First-principles data

With r²SCAN, we obtain for a Cd atom occupying an Al lattice site (Cd_Al) (next to 1 Al and 3 Te) in GaAl₂Te₃ (No. 12) (site fraction 1/12) (remark: doubtful: it includes the strain energy of another functional's geometry) a substitution energy E_sub of 0.76 eV.
With r2SCAN+D3(BJ), we obtain for a (112̄0)-oriented surface of InAl₂B₂As₅ (No. 160) (7.6 Å slab) a surface energy σ of 0.61 J/m².
With HSE, we obtain for a Hg atom occupying an Ag lattice site (Hg_Ag) in K₂AgCuTe₂ (No. 187) (site fraction 1/4) a calculated largest Eg near the Fermi energy of 0.528 eV and a calculated HOMO-LUMO energy gap ΔEHL of 0.000 eV.
Calculations on a Na-on-Sc substitution (site 3 of 3) in monoclinic Sc₂O₃ (1 in 12) with r²SCAN yield a total magnetic moment per cell of 2 Bohr magnetons and a maximum site-projected spin moment of 0.589 Bohr magnetons.
Calculations on beta-Sb₂O₃ with GGA-PBEsol yield a ΔEf of -1.41 eV per atom. In experiments on it, the formation enthalpy is -1403.2 kJ/mol for Sb4O6, or -1.4543 eV/atom (orthorhombic, 298 K).
Calculations on a (112̄0)-oriented surface of SrGaSiH (No. 156) (8.3 Å slab) with r²SCAN yield a VBM depth below vacuum of 4.02 eV.
With HISS, we obtain for a (100)-oriented film of Ti₂RuSi₂ (approximately 9 Å thick, indexed in the ordered unit cell, with Ta on the outermost Ti sites) a DOS within ~0.2 eV of EF of 0.309 states/eV per atom.
Calculations on YbCu2 (P63/mmc) with GGA-PBEsol (remark: doubtful: the average over energy may be far from the value at the Fermi level itself, and can even change the other way) yield a DOS within ~0.4 eV of EF of 2.861 states/eV per atom.
With GGA-PBEsol, we obtain for Sc2PAs (R-3m) a DOS within ~0.4 eV of EF of 0.159 states/eV per atom.
Calculations on PtIn₅ (No. 12) with HISS yield a DOS within ~0.4 eV of EF of 0.178 states/eV per atom.
Calculations on YU3Bi4 (Pm-3m) with LDA yield a DOS within ~0.4 eV of EF of 2.869 states/eV per atom, a spin polarization near the Fermi level of 83.80 %, a Hill shear modulus of 29.21 GPa, a Young's modulus (Voigt–Reuss–Hill average) of 77.54 GPa, a maximum site-projected spin moment of 2.285 Bohr magnetons and an alloy formation enthalpy from the Fm3̄m parent compounds UBi and YBi of 5.046 meV per atom.
Calculations on ScTaO4 (P2/m) with MACE-MPA-0+D3(BJ) (machine-learned potential) yield a bulk modulus B0 of 84 GPa.
Calculations on a neutral Ge vacancy (V_Ge) (next to 1 C) in Ge₄Si₃C₃ (No. 8) (30 atoms per supercell, pure elements as reference) with MS2 (remark: doubtful: it includes the strain energy of another functional's geometry) yield an energy of formation of 0.52 eV.
With r²SCAN, we obtain for the (110) surface of Co2AgAl3 (P4/mmm) (8.0 Å film) a DOS within ~0.2 eV of EF of 0.513 states/eV per atom.
Calculations on a (112̄0)-oriented surface of Sc₂C (No. 166) (13.2 Å slab) with HSE yield a calculated band gap of 0.00 eV.
With HSE, we obtain for a (001)-oriented surface of Ti₄C₂O (No. 12) (13.9 Å slab) (remark: doubtful: it includes the strain energy of another functional's geometry) a surface energy σ of 2.37 J/m².
With LDA, we obtain for a Cu atom occupying an Al lattice site (Cu_Al) in Fe₂Al₃Si (No. 227) (site fraction 1/12) (remark: doubtful: it includes the strain energy of another functional's geometry) a substitution energy E_sub of 0.56 eV.
Calculations on Ti6O2N (P42/mnm) with r²SCAN (remark: doubtful: the cell is unstable against strain in DFT) yield a second-order elastic constant C11 of -26.85 GPa, a second-order elastic constant C12 of 524.0 GPa, a second-order elastic constant C13 of 106.9 GPa, a second-order elastic constant C33 of 406.6 GPa and a second-order elastic constant C44 of 154.6 GPa.
With r²SCAN, we obtain for a neutral Cu vacancy (V_Cu) (site 4 of 4) in Cu₈In₃Sn (No. 8) (36 atoms per supercell, pure elements as reference) an energy of formation of 0.84 eV.
With GGA-PBEsol, we obtain for the (010) surface of In2Al3P4Sb (Cm) (4.1 Å film) a surface energy σ of 0.60 J/m².
Calculations on a neutral Ca-on-Au antisite (Ca_Au) (5-fold site) in Ca₂Au₃InGa₄ (No. 115) (simulation box of 30 atoms) with HISS yield a DOS within ~0.4 eV of EF of 0.318 states/eV per atom.
With r2SCAN+D3(BJ), we obtain for the (110) surface of monoclinic HfO2 (P21/c) (10.8 Å film) an electron affinity of 1.70 eV. When HfO2 (phase not stated) is measured, the electron affinity is 2.5 eV.
Calculations on a P atom occupying a N lattice site (P_N) (next to 3 Hf and 3 Nb) in HfNbN₂ (No. 187) (site fraction 1/24) with optB86b-vdW yield a DOS within ~0.4 eV of EF of 0.308 states/eV per atom.
Calculations on a neutral He interstitial in Sc5CuS8 (F-43m) (28-atom cell, from the pure elements) with PET-OMat-S (machine-learned potential) yield an energy of formation of 0.40 eV.